## PdNi (R-3m), In dopant on a Pd site (InPd), 12.5% In-doped
DFT (PBE) results
remark: doubtful
total spin magnetic moment of the cell: 6.513 μB

## SiGe5N8 (Pm), neutral Ge vacancy (VGe) (site 4 of 5), 28-atom supercell
DFT-LDA results
total spin magnetic moment of the cell: 4 μB
largest local spin magnetic moment μ_spin: 1.041 μB

## GeHfO4 (P63mc), Ga substituting for Ge, 1 in 6
PW91 results
total spin magnetic moment of the cell: 0.996 μB
largest local spin magnetic moment μ_spin: 0.097 μB

## Mo3CrN4 (P-6m2), Mn dopant on a Cr site (MnCr), sublattice concentration 1/4
r2SCAN meta-GGA results
remark: doubtful
total spin magnetic moment of the cell: 5.468 μB

## rutile-type silicon dioxide, N dopant on an O site (NO), biaxial ε_∥ = +1% on (001), 3.12% N
DFT (PBEsol) results
total spin magnetic moment of the cell: 1 μB
largest local spin magnetic moment μ_spin: 0.524 μB

## disilicon dinitride oxide (Cmc21), Se dopant on a N site (SeN), sublattice concentration 1/12
DFT (PBE) results
total spin magnetic moment of the cell: 1 μB
largest local spin magnetic moment μ_spin: 0.230 μB

## Li4Nb3Mn3Te2O16 (Cm), neutral Li vacancy (VLi) (site 1 of 4), 28-atom supercell
r2SCAN+rVV10 results
remark: not the ground state
total spin magnetic moment of the cell: 15 μB
largest local spin magnetic moment μ_spin: 4.057 μB

## W2SSe3 (P3m1), neutral W-on-Se antisite defect (WSe) (site 3 of 3), 24-atom supercell
rev-vdW-DF2 results
remark: doubtful: the moment doesn't fit the electron count, so bands are partly filled on this k-mesh
total spin magnetic moment of the cell: 1.664 μB
largest local spin magnetic moment μ_spin: 0.931 μB

## CdMnSe2 (Cm), neutral interstitial H (H_i), 32-atom supercell
r2SCAN+rVV10 results
total spin magnetic moment of the cell: 1 μB
largest local spin magnetic moment μ_spin: 4.317 μB

## HfPtS2Se2 (Pm), Br dopant on a Se site (BrSe) (next to 2 Hf and 1 Pt), sublattice concentration 1/8
DFT (PBE) results
remark: doubtful
total spin magnetic moment of the cell: 0.333 μB
largest local spin magnetic moment μ_spin: 0.121 μB

## MnNiF4 (Cmmm), neutral F vacancy (VF) (next to 1 Mn and 2 Ni), 24-atom supercell
DFT (PBEsol) results
total spin magnetic moment of the cell: 13 μB
largest local spin magnetic moment μ_spin: 4.454 μB

## Al4PSbAs2 (I-4), neutral As vacancy (VAs) (site 2 of 2), 32-atom supercell
MS2 results
total spin magnetic moment of the cell: 1 μB
largest local spin magnetic moment μ_spin: 0.037 μB